DFT results

We ran HLE17 on NaIrSe$_{2}$ [R$\bar{3}$m, #166] and found that its hole effective mass (harmonic mean over directions) is 1.244 m_e.